{"formula": "tetragonal Th2CuAgAs2O2", "sg": "P-4m2", "xc": "SevenNet-l3i5 (machine-learned potential)", "elastic constant C11 [GPa]": 162.1, "elastic constant C12 [GPa]": 106.4, "elastic constant C13 [GPa]": 64.68, "elastic constant C33 [GPa]": 123.2, "elastic constant C44 [GPa]": -14.82}
{"formula": "Ti8CoIr", "sg": "P21/m", "case": "2 + 2 superlattice", "xc": "DFT-r2SCAN", "energy of formation [eV/atom]": -0.30}
{"formula": "tetragonal LaAg2AlPb", "sg": "I4mm", "case": "superlattice, 1/1 stacking", "xc": "MS-PBEl", "density of states within about 0.4 eV of the Fermi level [states/eV per atom]": 0.392}
{"formula": "Cr4In", "sg": "I4/m", "xc": "r2SCAN+rVV10", "remark": "not the ground state; doubtful", "density of states within about 0.4 eV of the Fermi level [states/eV per atom]": 0.742}
{"formula": "orthorhombic TaTiCo2Pt2Al2", "sg": "Pmm2", "case": "superlattice, 1/1 stacking", "xc": "DFT-PBEsol", "density of states within about 0.4 eV of the Fermi level [states/eV per atom]": 0.758}
{"formula": "TaNb2SiGe", "sg": "Pmc21", "case": "4 + 4 superlattice", "xc": "DFT-PBEsol", "energy of formation [eV/atom]": -0.59}
{"formula": "tetragonal SrPt2GeSi", "sg": "P4/nmm", "xc": "vdW-DF-cx", "remark": "doubtful: the cells may differ in a second way, such as a distortion that only some of them made, so their differences needn't come from the stated change", "density of states within about 0.4 eV of the Fermi level [states/eV per atom]": 0.483}
{"formula": "HfSSe", "case": "two-dimensional structure, double layer, interlayer rotation 180°, Se at the Hf top site", "xc": "r2SCAN+D3(BJ)", "remark": "doubtful", "ionization energy [eV]": 6.05}
{"formula": "monoclinic Mg2Zn4S4TeSe", "sg": "Cm", "xc": "DFT-r2SCAN", "mean electron mass [m_e]": 0.21}
{"formula": "LaRh2Si2N", "sg": "I4/mmm", "xc": "TM", "remark": "doubtful: it includes the strain energy of another functional's geometry", "energy of formation [eV/atom]": -1.20}
{"formula": "tetragonal GeSe2", "sg": "P42/nmc", "xc": "DFT-r2SCAN", "median energy of the optical transitions [eV]": 5.029}
{"formula": "tetragonal CoNiGa2", "sg": "P4/mmm", "case": "superlattice, 1/1 stacking", "xc": "mBEEF", "calculated band gap [eV]": 0.00}